DFT results

trigonal cobalt nickel silicide CoNi₂Si₆ (space group P3̄m1, #164) by GGA-PBE -> density of states within about 0.4 eV of the Fermi level 0.214 states/eV per atom
TaSiC2 (space group P63mc), P substituting for C (next to 3 Si and 1 Ta), 1 in 16 by RPBE (remark: doubtful: it includes the strain energy of another functional's geometry) -> substitution energy 0.04 eV